Within harmonic transition-state theory on r2SCAN+rVV10//rev-vdW-DF2, the reaction Co(Me-amd)2* → Co(Me-amd)* + Me-amd* on Co/Si-terminated CoSi(100) precovered with 2.6 N(CH3)2 per nm² (1.56 nm² cell, Me-amd: N,N'-dimethylacetamidinate) (remark: the same calculation in rev-vdW-DF2 missed its lab check on clean surfaces' barriers; the energy of spin polarization is rev-vdW-DF2's; a lower path may have been missed; DFT didn't follow the whole path; the slab's lower magnetic state isn't used; may be too fast, as any rise to the separated fragments isn't counted; may be bound too weakly, as this method favours another spin) is found to have a lg(k$_{fwd}$/s⁻¹) at 200 °C of 13.0, a lg(k$_{fwd}$/s⁻¹) at 300 °C of 13.1 and a lg(k$_{fwd}$/s⁻¹) at 400 °C of 13.1.

Within HSE06, a vacant O site complexed with a B-for-Mg substitution in MgO in Fm$\bar{3}$m, cubic (charge 0, spin 1/2, about Cs symmetry, nucleus: Mg with 5 O at 2.04 to 2.11 Å, 3.9 Å from the atom with the most spin) (remark: the isotropic part lacks core polarization) is found to have a ²⁵Mg HFC principal component A$_{ii}$ (smallest in magnitude) of -24.1 MHz, a ²⁵Mg HFC principal component A$_{ii}$ (middle in magnitude) of -24.1 MHz and a largest-magnitude ²⁵Mg A-tensor eigenvalue of -28.9 MHz.

SiH$_{2}$Cl$_{2}$ on GaN(0001) with H bonded to the outermost Ga layer, one free Ga site per four (0.95 intact molecules per nm²) was studied in rev-vdW-DF2//r2SCAN+rVV10 (remark: not checked against measurements; the slab has an unscreened polarization field; at best metastable, as a reacted form is lower in r2SCAN+rVV10; a bond of the surface opens), where its binding energy to the surface (negative if bound) equals -0.63 eV.

Within LDA, polar orthorhombic (Pca21) ZrO$_{2}$ with Er on 6.25% of the cation sites and compensating vacancies on 1.56% of the O sites ((001) film under 0% biaxial strain, one quasirandom Zr$_{30}$Er$_{2}$O$_{63}$ supercell, lowest of the unconstrained polarization-reversal paths found, 32 f.u. reversed) (remark: not checked against measurements) is found to have a polarization switching barrier of 23.6 meV per formula unit.

Within r²SCAN, an In atom (with a share of the trapped electrons; neighbours O at 2.20, 2.28, 2.29 and 2.38 Å; H at 1.83 Å; nearest metal Ga at 2.63 Å; 1.83 Å from the defect) at an O vacancy with one H 2.8 Å away (charge -1; as H on metal; the missing O was bonded to 1 In, 1 Ga and 2 Zn; the metals nearest to the vacant site are Ga at 1.5 Å, In at 1.8 Å, Zn at 2.7 Å, Zn at 2.9 Å and Zn at 3.0 Å) in amorphous InGaZnO_x (In/Ga/Zn molar ratio 3/1/2) (remark: a learned potential made the glass; it may ionize in a larger cell; metals trap two of the electrons, and in HSE06 such forms are almost never as stable as charge +1) is found to have a s-electron gain inside the atomic sphere vs. the same atom with no defect of 0.08.

The etch step *RuF4 + *F → RuF5(g) (the Ru is an adatom, and takes F from the terrace) on (110) surface of RuAl with 9.0 terrace F per nm² (A = 1.00 nm² per surface cell) was studied in r2SCAN+rVV10 (remark: not checked against measurements; includes a rearrangement of the surface; its electronic state is in doubt; other bonds change too; r2SCAN+rVV10's magnetism here may be an artefact; the initial surface has a lower form), where its energy change of the surface reaction up to the adsorbed products, without desorption equals -1.00 eV.

Within r²SCAN, a Sc-for-Si substitution complexed with a Sc-for-Si substitution in 4H-SiC in P6$_{3}$mc, hexagonal (on two quasi-cubic Si lattice sites, total spin moment 1 μB in the -1 charge state and 0 μB in the -2 charge state) (remark: the pair isn't bound at some charges; such values missed their lab check) is found to have an emission FWHM at 0 K for electron capture in charge state -1 of 0.37 eV and a photoluminescence linewidth at 0 K for recombination of a valence-band hole with the defect in charge state -2 of 0.25 eV.

Within r2SCAN on PBEsol geometries, randomly distributed substitutional Ru on Ir sites in Ir in Fm$\bar{3}$m, cubic (25.0 for every 100 atomic sites of the perfect crystal) is found to have a DOS at E$_{F}$ of 0.85 states/(eV atom).

A Rh-for-Ti substitution in TiB$_{2}$ in P6/mmm, hexagonal (element-rich limits at μ$_{i}$ = μ$_{i}$(pure element) or where a vacancy formation energy reaches zero, other compounds neglected) was studied in optB86b-vdW on r2SCAN geometries (remark: not checked against measurements; may not be converged with the cell's size), where its Rh impurity formation energy in the Ti-rich limit, referenced to bulk Rh equals 4.51 eV and its Rh impurity formation energy in the B-rich limit, referenced to bulk Rh equals 1.22 eV.

Within ωB97M-V/SMD//B3LYP-D4, the first transition state in the aqueous oxidation of the Ge-S bond of GeH$_{2}$(OH)-SGeH$_{3}$ (a cluster model of GeS$_{2}$) by H$_{2}$O$_{2}$ (3 further explicit waters, etchant at 1 mol/L, multistep oxidation; at this point: S-O forms and O-O breaks) (remark: probably too high, as this functional overestimates saddles with a long O-O bond) is found to have a bond order (Wiberg) of the Ge–S linkage to the departing fragment of 0.83, an intrinsic atomic orbital partial charge on the central germanium atom of 0.93 e and a leaving S atom charge (IAO) of -0.24 e.

Within LAK on r2SCAN geometries, F-43m CdTe containing 2.3×10²⁰ cm⁻³ of P_Te defects (1.56% of Te sites) (neutral dopants in a periodic supercell, lattice constants fixed at the undoped r2SCAN+rVV10 values, without SOC) (remark: the same calculation in HSE06 missed its lab check) is found to have an optical band gap widening of the undoped host with the same number of holes in the rigid-band model of 0.164 eV, an optical effective mass of the undoped host at the same hole concentration in the rigid-band approximation of 0.604 m0 and an unscreened plasma energy of the undoped host in the rigid-band approximation at the same hole concentration of 0.718 eV.

Within HSE06, Ga on Si's site next to a vacancy of Ge in zinc-blende SiGe in F-43m (an ordered alloy, net spin 1 μB at charge 0 and 2 μB at charge -1) (remark: the same atoms are lower as another defect; the spin is unsure; such values missed their lab check) is found to have an emission FWHM at 0 K for electron capture in charge state 0 of 0.11 eV.